crystal & space group & system & functional & remark & result \\
\hline
Ta2RuAl3 & R-3m & - & DFT-PBEsol & - & stiffness matrix element C33 347.8 GPa; stiffness matrix element C44 117.5 GPa; free-carrier plasma energy averaged over all directions 4.101 eV; ω$_p$ (basal plane) 4.345 eV; bare c-axis plasma frequency ω$_p$,c 3.564 eV; direction-averaged ρλ 11.67 10⁻¹⁶ Ω m² \\
Fe1 Ge1 Ru1 Ti1 & F$\bar{4}$3m, #216 & [001] axis strained uniaxially by -1.5% & revTPSS & - & average volume per atom 12.6 A^3/atom \\
Rb2Na2MgZn3As4 & Fmm2 & - & DFT (LDA) & - & average volume per atom 23.5 A^3/atom \\
Ge3 S1 Te5 & P3m1, #156 & - & r²SCAN+rVV10 & without LO-TO splitting & highest Γ-point phonon frequency 192 cm⁻¹ \\
RuIr3O8 & R-3 & - & DFT-PBEsol & - & average volume per atom 9.5 A^3/atom \\
Y3Sc2Al2N7 & R-3m & - & hybrid DFT (HSE06) & - & calculated minimum vertical band gap 1.892 eV \\
Al2 Cu2 Ga1 & P$\bar{3}$m1, #164 & - & TM & - & average volume per atom 14.4 A^3/atom \\
C1 N4 Na4 Si1 & C2/m, #12 & - & DFT-PBEsol & doubtful & static relative permittivity 9.8 \\
ordered Zn$_2$Se$_{0.5}$S$_{0.5}$Po & I$\bar{4}$, #82 & - & PET-MAD-S 1.6 (machine-learned potential) & without LO-TO splitting & highest Γ-point phonon frequency 272 cm⁻¹ \\
S5 Sn1 Zn4 & I4/mmm, #139 & - & DFT-PBEsol & - & lowest optical phonon frequency at Γ (imaginary shown as negative) -74.80 cm⁻¹ \\
Ca1 Ga1 Ir1 Si1 & R3m, #160 & same cell size and shape as CaIrGaAl & hybrid DFT (HSE06) & - & DOS within ~0.2 eV of E$_F$ 0.375 states/eV per atom; mean carrier speed at the Fermi energy 7.517 10⁵ m/s \\
ordered Sn$_{0.125}$Ge$_{0.125}$Si$_{0.75}$ & R3m, #160 & - & DFT-PBEsol & without LO-TO splitting & highest Γ-point phonon frequency 474 cm⁻¹ \\